BaCd2Cs2O4 (No. 12); HSE; calculated smallest direct gap 2.862 eV
CrIn7Ni8 (No. 139), near configuration; GGA-PBEsol; density of states within about 0.4 eV of the Fermi level 0.615 states/eV per atom; spin polarisation near the Fermi level 7.31 %; net spin moment of the cell 7.656 μB; largest spin moment on one atom 2.867 μB